Simulation summary

Calculations on BH<sub>3</sub> on am-SiO<sub>2</sub> with a surface OH concentration of 4.1×10¹⁴ cm⁻² (coverage 0.69 per nm², reacted: split into BH2 (on O) and H (on Si), 1 B-H bond opened) with ωB97M-V//r²SCAN+rVV10 (remark: the same calculation in r2SCAN+rVV10 missed its lab check; one small patch, and a learned potential made the glass; counts from the monomer, though the vapour can be largely dimers; the surface is metastable, as it has a lower form; other products may be lower) yield a ΔE<sub>ads</sub>, reactive, from the gas phase (exothermic < 0) of -1.31 eV. Calculations on H<sub>2</sub>O<sub>2</sub> on Si(100)-(2×1) where every dimer carries one NH<sub>2</sub> on one atom and one H on the other, the NH<sub>2</sub> always on the same side of the row (coverage 0.85 per nm², reacted: split into OH2 (unbound) and O (on Si), 1 O-O and 1 O-H bonds opened and 1 O-H bond formed) with ωB97M-V//r²SCAN+rVV10 (remark: not checked against measurements; other products may be lower) yield a ΔE<sub>ads</sub>, reactive, from the gas phase (exothermic < 0) of -6.04 eV.